Simulation summary

crystal  functional  remark  ΔΦ at 1/4 ML [eV]
O_ads on Ir(111) covered with one monolayer of Co  r²SCAN (VASP, four layers)  may be unconverged  0.53
O* on the Re monolayer of Re/Zn/Pd(111) with -2% applied strain  r²SCAN (our DFT code)  may be unconverged  0.00